Computed values

C₁₉H₁₇ClO in P2₁ / r2SCAN+rVV10 / enthalpy of formation: -0.01 eV atom⁻¹
La6CoRu2Au in R3 / DFT-r2SCAN / average Bader charge of La: 1.05 e / average Bader charge of Co: -1.44 e / average Bader charge of Ru: -1.70 e / average Bader charge of Au: -1.44 e
CuPuAsF in P4/nmm / DFT-r2SCAN / absolute value of the spin moment μ_S at the Pu site (SOC included): 4.47 μB
AgZrSi in P6̄m2 / DFT-r2SCAN / electric field gradient (EFG) V_zz at zirconium nuclei: -7.05 ×10²¹ V/m² / Zr quadrupolar asymmetry parameter η_Q: 0.00 / modulus of the zirconium nuclear quadrupole coupling e²Qq/h: 30.0 MHz / highest nuclear quadrupole resonance frequency of zirconium: 9.00 MHz / electric field gradient (EFG) V_zz at silver nuclei: 0.76 ×10²¹ V/m² / Ag quadrupolar asymmetry parameter η_Q: 0.00